DFT results

Hf$_5$Ge$_3$B(11$\bar{2}$0) surface in No. 193 by r²SCAN → E$_{surf}$ 1.95 J m⁻²
epsilon-Ag$_3$Sn(001) surface in No. 59 by RPBE → ΔE_O (RPBE) 1.56 eV, RPBE-calculated adsorption energy E$_{ads}$ for CO -0.02 eV, energy of adsorption of O minus that of CO using the Hammer–Hansen–Nørskov revised PBE (RPBE) functional 1.58 eV